We ran r2SCAN+rVV10 + harmonic transition-state theory on an S vacancy near the a-HfO2/monolayer-MoS2 interface (1.5 Å into the monolayer MoS2 from interface 2, total charge +1, reaction: H in the S vacancy → the vacancy + H on a nearby anion) (remark: one path at one site in one model; the products have a lower arrangement; only H's modes are counted; no tunnelling; not checked against measurements) and found that its reverse H/D kinetic isotope effect at 125 °C is 2.9 and its reverse H/D kinetic isotope effect at 400 °C is 2.0.
When a regular In-O bond near the interface of Al2O3 on cation-terminated In0.5Ga0.5As(001) (0.5 Å into the amorphous Al2O3 from interface 1, the upper cation-terminated (001) face of In0.5Ga0.5As against Al2O3, total charge 0, reaction: among the atoms of In-O + HF, a step that breaks In-O and F-H and forms O-H) is calculated with r2SCAN + harmonic transition-state theory (remark: one path at one site in one model; a more direct path may be much lower; only H's modes are counted; no tunnelling; not checked against measurements), the reverse H/D kinetic isotope effect at 125 °C is 1.9 and the reverse H/D kinetic isotope effect at 400 °C is 1.5.